First-principles data

At the r2SCAN+U level, SrLa3Ti4O12 (P1) shows an elastic modulus c44 of 89.2 GPa, an elastic modulus c55 of 74.8 GPa, an elastic modulus c66 of 87.8 GPa, an elastic modulus c14 of -3.5 GPa, an elastic modulus c15 of -7.6 GPa and an elastic modulus c16 of -3.9 GPa.